First-principles data

## the reaction SiHI2* → SiHI* + I* on Mo(321)
harmonic transition-state theory on rev-vdW-DF2 results
remark: this method missed its lab check on barriers; no saddle, as the path falls straight to the products; a reactant or product has no intact minimum; further bonds break past the saddle
log10 of the backward rate constant in s⁻¹ (300 °C, per site at unit coverages): 13.1

## reaction Ti(cyclo[CCHCHCHCH])(CH3)2(Cp)* → Ti(CH3)2(Cp)* + cyclo[CCHCHCHCH]* on Si-terminated C54-TiSi2(111)
harmonic transition-state theory on optB88-vdW//rev-vdW-DF2 results
remark: the same calculation in rev-vdW-DF2 missed its lab check on barriers; the surface itself rearranges; the path may rise further; only an estimate, as no saddle converged
log10 of the backward rate constant in s⁻¹ (300 °C, per site at unit coverages): 8.5

## H₂* → 2 H* on CH₂CHCH₂-precovered Rh(111) (2.0 CH₂CHCH₂/nm²), simulation cell of 1.01 nm² in the surface plane
harmonic transition-state theory on RPBE//rev-vdW-DF2 results
log10 of the backward rate constant in s⁻¹ (300 °C, per site at unit coverages): 8.7
log10 of the reaction probability per collision from the gas (300 °C, if the layer doesn't block it): -0.6

## the reaction AlH(CH3)2* → AlH(CH3)* + CH3* on Al-terminated θ-CuAl2(001) precovered with 21.9 Cu per nm², 1.46 nm² cell
harmonic transition-state theory on rev-vdW-DF2 results
remark: this method missed its lab check on clean surfaces' barriers; the surface itself rearranges; a bond is so stretched that an adsorbate may be little more than its pieces; the layer rearranges into a lower form than its reference; an adsorbed state may be short-lived; the layer has a lower arrangement that the search missed; counts from the reactant's rearranged layer; the top may be too high, as its layer is in a higher form than the reactant's; the layer is metastable
log10 of the backward rate constant in s⁻¹ (300 °C, per site at unit coverages): 12.1